LiZn4PBi2 [P4/mmm], at 3 GPa by PBE (remark: doubtful) → density of states within about 0.2 eV of the Fermi level 0.139 states/eV per atom
AlB3N2P2 [P3m1], at 1.5 GPa by PBE+D3(BJ) → density of states within about 0.2 eV of the Fermi level 0.155 states/eV per atom
B2 PdAl [Pm-3m] by PW91 → density of states within about 0.2 eV of the Fermi level 0.315 states/eV per atom, mean Fermi velocity 10.54 10⁵ m/s
Nb2S2SeTe [P3m1] by rev-vdW-DF2 → density of states within about 0.2 eV of the Fermi level 1.022 states/eV per atom